r2SCAN+rVV10 predicts that ordered NbSe0.75S1.25 [No. 8] has a formation energy per atom of -1.15 eV per atom.
DFT-r2SCAN gives Ba2Sr7CaMg2 [No. 107] a density of 2.670 g cm⁻³, a nearest-neighbor distance averaged over all atoms of 3.923 Å, a lattice constant a of 6.107 Å, a unit cell dimension c of 32.58 Å, an average distance between Ca and its 13 nearest neighbours of 4.002 Å and an average distance between Sr and its 13 nearest neighbours of 4.243 Å.
SevenNet-l3i5 (machine-learned potential) predicts that LiZnSO4F [No. 15] (remark: without LO-TO splitting) has a highest phonon wavenumber at q = 0 (without LO–TO splitting) of 1076 cm⁻¹.
DFT-PBEsol predicts that Ba2LaBiO6 [Fm-3m] has a VRH shear modulus G of 34.13 GPa, a VRH Young's modulus of 93.29 GPa, an elastic constant C11 of 231.7 GPa, an elastic constant C12 of 59.26 GPa and an elastic constant C44 of 16.23 GPa.
MACE-MPA-0 (machine-learned potential) gives Ag3As [Pmmn] a K0 of 76 GPa.
DFT-r2SCAN predicts that K2YBiS4 [No. 10] has a me* of 0.43 m0.
DFT-r2SCAN predicts that Al3BN2P2 [P-4m2] has a VRH shear modulus G of 104.5 GPa, a VRH Young's modulus of 256.8 GPa, an elastic constant C11 of 322.4 GPa, an elastic constant C12 of 40.21 GPa and an elastic constant C13 of 116.1 GPa.
HISS predicts that Ga4CO4 [No. 82] (remark: doubtful) has a hole effective mass mh* harmonically averaged over directions of 2.331 m0.
RS-DDH+SOC gives Ag2BiGaTe4 [No. 82] a calculated E_gap of 0.82 eV.
DFT-HSE06 gives GaAl4N5 [Immm] (-1.5% uniaxial strain along [010]) a calculated smallest valence-to-conduction band gap at the same k-point of 4.734 eV.
DFT-r2SCAN gives K2ZnGeCl6 [No. 146] ((10-10) in-plane biaxial strain of +3%) a volume of 32.6 Å³/atom.
DFT-PBEsol gives HgPbZn3S3Te2 [No. 8] (at the lattice parameters of CdHgZn3S3Te2) a calculated smallest valence-to-conduction band gap at the same k-point of 0.865 eV.